Computed values

amorphous InGaZnO4 of low density (5.53 g/cm³), 24 Ga atoms, defect-free, quenched sample 1 | LAK on r2SCAN geometries (remark: such values missed their lab check; a learned potential made the glass) | ⁷¹Ga C_Q magnitude averaged over all sites 15.5 MHz | mean abs(C_Q) of ⁷¹Ga (20 sites, Ga–O CN = 4) 15.2 MHz | mean abs(C_Q) of ⁷¹Ga (4 sites, Ga–O CN = 5) 17.1 MHz